{"compound": "reaction BH2(CO)(g) → BH(CO)(g) + H(g)", "method": "B2GP-PLYP-D3(BJ)//ωB97X-D3(BJ)", "remark": "not checked against measurements", "BDE at 0 K [eV]": 3.81}
{"compound": "Ru–O bond in gas-phase RuO", "method": "B2GP-PLYP-D3(BJ)//ωB97X-D3(BJ)", "remark": "not checked against measurements; an atom's spin-orbit lowering may be too small", "BDE at 0 K [eV]": 4.95}
{"compound": "reaction CCl3Br(g) → CCl3(g) + Br(g)", "method": "ωB97M-V//ωB97X-D3(BJ)", "remark": "not checked against measurements", "BDE at 0 K [eV]": 2.19}
{"compound": "Mo–H bond in gas-phase MoH", "method": "PBE0-D3(BJ)//ωB97X-D3(BJ)", "remark": "not checked against measurements", "BDE at 0 K [eV]": 2.26}
{"compound": "removal of SH from gaseous Sc(SH)3 to leave Sc(SH)2", "method": "B2GP-PLYP-D3(BJ)//ωB97X-D3(BJ)", "remark": "not checked against measurements", "BDE at 0 K [eV]": 4.02}
{"compound": "reaction CClBr2I(g) → CBr2I(g) + Cl(g)", "method": "B2GP-PLYP-D3(BJ)//ωB97X-D3(BJ)", "remark": "not checked against measurements", "BDE at 0 K [eV]": 2.82}
{"compound": "reaction CFClI2(g) → CClI2(g) + F(g)", "method": "B2GP-PLYP-D3(BJ)//ωB97X-D3(BJ)", "remark": "not checked against measurements", "BDE at 0 K [eV]": 4.21}
{"compound": "reaction GeCl2Br2(g) → GeCl2Br(g) + Br(g)", "method": "B2GP-PLYP-D3(BJ)//ωB97X-D3(BJ)", "remark": "not checked against measurements", "BDE at 0 K [eV]": 3.15}
{"compound": "the gas-phase dissociation InMe2(acac) → InMe2 + acac", "system": "acac: acetylacetonato", "method": "r2SCAN-D4//ωB97X-D3(BJ)", "remark": "not checked against measurements", "BDE at 0 K [eV]": 4.01}
{"compound": "reaction TaCl5(AsH3)(g) → TaCl4(AsH3)(g) + Cl(g)", "method": "r2SCAN-D4//ωB97X-D3(BJ)", "remark": "not checked against measurements", "BDE at 0 K [eV]": 3.81}
{"compound": "the gas-phase dissociation CrBr4 → CrBr3 + Br", "method": "ωB97M-V//ωB97X-D3(BJ)", "remark": "not checked against measurements; unsure, as CCSD(T) disagrees", "BDE at 0 K [eV]": 1.60}
{"compound": "gas-phase dissociation PH(NMe2) → PH + NMe2", "method": "PBE0-D3(BJ)//ωB97X-D3(BJ)", "remark": "not checked against measurements", "BDE at 0 K [eV]": 2.88}